First-principles data

* Hf4CN3 (space group R-3m), interstitial N: DFT-r2SCAN N binding energy (one added atom) -2.00 eV, ΔV on adding one N atom 13.5 Å^3, difference in total cell magnetic moment (with minus without one interstitial N atom) 0.00 μ_B
* CdI2-type GeI2 (space group P-3m1): r2SCAN+rVV10 magnetization M 0.0 μ_B/atom
* NaGe3SbTe5 (space group R3m): r2SCAN+rVV10 ΔH_f -0.2 eV atom⁻¹
* carlfriesite (CaTe₃O₈): DFT-r2SCAN r2SCAN electronic dielectric constant 4.49